DFT results

Mn2FeGaN in No. 12; r2SCAN; V/N 12 A^3/atom
Sr2Pd3Sb3 in No. 71; r2SCAN+rVV10; V/N 25 A^3/atom